DFT-r2SCAN gives Ni4Cu3Al (I4/mmm) a shear modulus of 68 GPa and a Young's modulus of 183 GPa.

DFT-r2SCAN gives NiGaAlO4 (P4122) a shear modulus of 105 GPa and a Young's modulus of 272 GPa.

r2SCAN+D4 predicts that Hf3Te2 (I4/mmm) has a shear modulus of 34 GPa and a Young's modulus of 83 GPa.

r2SCAN+U predicts that BaAu2O4 (I41/a) has a shear modulus of 34 GPa and a Young's modulus of 92 GPa.

DFT-r2SCAN gives Mn13Ge2 (P-3m1) a shear modulus of 29 GPa and a Young's modulus of 79 GPa.

DFT-r2SCAN predicts that Cu2CdGeSe4 (copper cadmium germanium selenide) (Pmn21) has a shear modulus of 25 GPa and a Young's modulus of 66 GPa.

r2SCAN+rVV10 gives PdPtBi2 (P-3m1) a shear modulus of 29 GPa and a Young's modulus of 81 GPa.

DFT-r2SCAN gives ordered Cd0.125Zn0.875S (F-43m) a shear modulus of 32 GPa and a Young's modulus of 84 GPa.

r2SCAN+U gives Ca5VO6 (C2/m) a shear modulus of 85 GPa and a Young's modulus of 208 GPa.

r2SCAN+U gives ZnMnTi2O6 (R3) a shear modulus of 65 GPa and a Young's modulus of 175 GPa.

DFT-r2SCAN predicts that CrCo6Ga5 (Cmmm) has a shear modulus of 92 GPa and a Young's modulus of 237 GPa.

DFT-r2SCAN gives MgPtIn (F-43m) a shear modulus of 24 GPa and a Young's modulus of 67 GPa.

DFT-r2SCAN gives Ni2ScSbO6 (R3) a shear modulus of 90 GPa and a Young's modulus of 234 GPa.

DFT-r2SCAN predicts that NaSc3(H2PO3)6(HPO3)2 (P-1) has a shear modulus of 18 GPa and a Young's modulus of 46 GPa.

DFT-r2SCAN gives KNaMg3O4 (P-1) a shear modulus of 40 GPa and a Young's modulus of 103 GPa.

r2SCAN+rVV10 gives PbSn2Te3 (P-3m1) a shear modulus of 31 GPa and a Young's modulus of 76 GPa.

DFT-r2SCAN predicts that Ca3Pt4Al7 (C2/m) has a shear modulus of 43 GPa and a Young's modulus of 114 GPa.

DFT-r2SCAN gives La2PtSi (Amm2) a shear modulus of 24 GPa and a Young's modulus of 66 GPa.

DFT-r2SCAN gives BaMg5Ga3 (Cmcm) a shear modulus of 24 GPa and a Young's modulus of 60 GPa.

r2SCAN+rVV10 predicts that Ti4C3N (R-3m) has a shear modulus of 214 GPa and a Young's modulus of 510 GPa.

r2SCAN+U predicts that TbFeO3 (Pnma) has a shear modulus of 91 GPa and a Young's modulus of 237 GPa.

DFT-PBEsol gives LaRuSi3 (I4mm) a shear modulus of 67 GPa and a Young's modulus of 171 GPa.

DFT-r2SCAN gives ErPtSi (Pnma) a shear modulus of 71 GPa and a Young's modulus of 183 GPa.

DFT-r2SCAN predicts that zinc-blende ZnSe (F-43m) has a shear modulus of 30 GPa and a Young's modulus of 78 GPa. In experiments on ZnSe (F-43m), the shear modulus is 29.1 GPa and the Young's modulus is 70.3 GPa (polycrystal, CVD material).